Calculated properties

- GaAg₂BSe₄ (space group I4̄), substitutional Si impurity at the B site: HSE (+/0) charge transition level above the VBM 1.92 eV, (+/0) charge transition level below the CBM 0.02 eV
- AlGa₃P₄ (space group I4̄2m), Al antisite on the Ga site, Wyckoff position 2a at (0, 0, 0), chemical potentials most favourable to the defect: r²SCAN with HSE06 band edges charge-state 0 formation energy (EF at the VB maximum) -0.01 eV
- M-type TaHoO₄, O interstitial: r²SCAN with HSE06 band edges number of unpaired electrons (q = +2) 0.00, number of unpaired electrons (q = +1) 1, number of unpaired electrons (q = 0) 0.00, number of unpaired electrons (q = -2) 0.00
- Al2O3, P migration by the interstitial mechanism, θ-phase, charge +5: r²SCAN (remark: r2SCAN's barrier changed by +0.41 eV from the smaller supercell to the larger, so it may not be converged in the cell's size; In r2SCAN a form with the displaced host atom further from the guest, or the host further rearranged, lies up to 0.6 eV below the lowest compact form; this method missed its lab check) activation energy for migration along [0 1 0] 2.92 eV
- Li₃BS₃ (space group Pnma), substitutional F impurity at the S site, crystallographic site 4c, frac. coords. [0.3, 0.25, 0.16]: HSE (+/−) charge transition level above the VBM 3.22 eV, (+/−) charge transition level below the CBM 0.92 eV
- Pd2Se (space group C2/c), (010) surface, ending in Se over 2 Pd: r²SCAN tensile surface stress τ averaged over in-plane directions 3.1 N/m
- Ba3MgGeN4 (space group Pnna), (011) surface, ending in half a plane of MgN2 over Ba, from the bulk band edges: r²SCAN electron affinity χ 0.77 eV
- SnCa₅Te₆(101) (space group C2/m), terminated by Ca2Te2 (out of SnCa5Te6) over SnCa5Te6, from the bulk band edges: r²SCAN+rVV10 E_vac − E_VBM 4.45 eV
- SbTe (space group P3̄m1): r²SCAN+rVV10 minimum Sb–Sb interatomic distance 2.92 angstrom, minimum antimony–tellurium bond distance d_min 3.00 angstrom
- Sr2ScSbO6 (space group P21/c), Sb vacancy, in the growth that favours it most: r²SCAN with HSE06 band edges (remark: further charges may be stable) defect formation energy at mid-gap 3.52 eV
- epsilon-Ni₃N, dilute substitutional Y impurity at the Ni site: r²SCAN solution energy at the solubility limit 3.31 eV, volume change 13.2 Å³ per solute atom
- Ru₁₉La₅P₁₂(213̄0) (space group P6̄2m), terminated by LaP over Ru: r²SCAN WF 3.37 eV
- Sn(SCN)F (space group Pnma), (011) surface, ending in Sn over NF, from the bulk band edges: HSE E_vac − E_VBM 5.79 eV
- MgSO₄(100) (space group Pnma), terminated by half a plane of Mg over 3 O, from the bulk band edges: r²SCAN E_vac − E_VBM 7.44 eV
- In₅Sr₃(010) (space group Cmcm), terminated by 2 Sr over 2 In: r²SCAN surface energy per unit area 0.53 J m⁻²
- Cu₄MgY (space group F4̄3m), dilute Al impurity: r²SCAN (remark: it replaces Cu) solution energy at the solubility limit 0.02 eV, volume change 4.4 Å³ per solute atom
- monoclinic Pt₂LaGe₂(100) (space group P2₁/c), terminated by La over Pt: r²SCAN WF 2.39 eV
- Pd₂YO₄ (space group I4₁/a): r²SCAN mean atomic volume 11.8 Å^3/atom
- K₆Si₂O₇ (space group P2₁/c), Si monovacancy, under the most favorable growth conditions for the defect: r²SCAN with HSE06 band edges charge-state -4 formation energy (EF at the VB maximum) 18.48 eV
- luzonite Ga3AlAs4 (space group P-43m), As on Al's site: r²SCAN with HSE06 band edges zero-phonon line for hole capture in charge state 0 0.97 eV, dFC (hole capture, initial charge state 0) 0.10 eV, vertical emission energy for radiative hole capture by the 0 state 0.87 eV, PL FWHM (300 K, hole capture, initial charge 0) 0.17 eV
- YAG (Al₅Y₃O₁₂), (100)-oriented surface, terminated by half a plane of YAl over 2 O: r²SCAN mean specific surface energy 1.80 J m⁻², occupied surface-state level above the bulk VBM 1.59 eV, empty surface state depth below EC 0.76 eV, directionally averaged mean tensile surface stress f 0.9 N/m
- Rh₅Ta₄Sb₅(110) (space group I4̄), terminated by Sb over Rh, from the bulk band edges: HSE E_vac − E_VBM 5.05 eV
- CdMg₃Te₄ (space group P4̄3m), substitutional Li impurity at the Mg site, under the most favorable growth conditions for the defect: r²SCAN+rVV10 with HSE06 band edges defect formation energy at mid-gap 0.24 eV
- ZnBeTe2 (space group Pmn21), (110) surface, ending in ZnBeTe2 over ZnBeTe2, from the bulk band edges: HSE electron affinity χ 2.87 eV